| Compound | Symmetry | Case | Method | Remark | Result |
|---|---|---|---|---|---|
| SnHfSe$_4$ | P2/m, monoclinic | 2D sheet, 1L nanosheet | LDA | - | work function 6.00 eV |
| zirconium trialuminide | C2/m, monoclinic | neutral B at an interstitial site ($\mathrm{B_{i}}$), 32-site supercell, μ_Al at the Al-rich limit | LAK | doubtful: it includes the strain energy of another functional's geometry | formation energy 1.53 eV |
| MgCdS2 | R-3m | (11-20) surface, 3.8 Å film | PBE | - | calculated band gap 1.59 eV |
| Ag$_2$MgSiS$_4$ | I$\bar{4}$, tetragonal | neutral Mg vacancy ($\mathrm{V_{Mg}}$), 32 atoms per supercell, pure elements as reference | PBE | doubtful: it includes the strain energy of another functional's geometry | formation energy 3.84 eV |